Crystal, Symmetry, Method, Remark, Result
rhombohedral Zn₃Al₂O₆ (zinc aluminum oxide), No. 160, r2SCAN+rVV10, -, hole eff. mass (directional harmonic avg.) 1.382 mₑ
Ba2CN2BrI, Cm, GGA-PBEsol, doubtful, hole eff. mass (directional harmonic avg.) 1.384 mₑ
rhombohedral CdIn₄P₄S, No. 160, HLE16, -, hole eff. mass (directional harmonic avg.) 0.305 mₑ
tetragonal Ca₄SnTe₅ (calcium tin telluride), No. 139, r2SCAN+SOC, -, hole eff. mass (directional harmonic avg.) 0.095 mₑ
monoclinic Zn₂SnGe₂O₈, No. 12, r²SCAN, doubtful, hole eff. mass (directional harmonic avg.) 1.498 mₑ
trigonal CsNaAg₂Se₂ (cesium sodium silver selenide), No. 164, PBEsol+D3(BJ), doubtful: the gap is so narrow that the bands may be inverted, hole eff. mass (directional harmonic avg.) 0.100 mₑ
Mg2Cd2Sn2Se5S, Cm, r²SCAN, -, hole eff. mass (directional harmonic avg.) 0.460 mₑ; formation energy referenced to the P3m1 phases of MgCdSnS₃ and MgCdSnSe₃ 2.212 meV atom⁻¹
monoclinic CsRbThPbS₄, No. 10, r2SCAN+SOC, -, hole eff. mass (directional harmonic avg.) 0.665 mₑ; formation energy referenced to the P2/m phases of Rb₂ThPbS₄ and Cs₂ThPbS₄ -5.418 meV atom⁻¹